{"compound": "amorphous Si2N2O with 1.7 NH2, 3.4 OH and 3.4 NH per nm²", "system": "reaction N-H* + B2H6 → N-B2H5* + H2, 1.18 nm² cell", "method": "r2SCAN+rVV10", "remark": "its edge-sharing tetrahedra may be unusually reactive; one patch of a glass that a learned potential made; other bonds change too; the slab has a lower form", "length of the B-N bond created by the reaction, measured in the product [angstrom]": 1.43}